DFT results

Ti4Pt3 (R-3), manganese-on-titanium substitution (MnTi) (site 2 of 3), 1 in 16 by HSE03 (remark: doubtful: the cells may be in different spin or electronic states, so their differences needn't come from the stated change) → mean density of states in a window of roughly ±0.4 eV centred on EF 0.537 states/eV per atom
Sn6Te5 (C2/m) by MS0 → mean density of states in a window of roughly ±0.4 eV centred on EF 0.408 states/eV per atom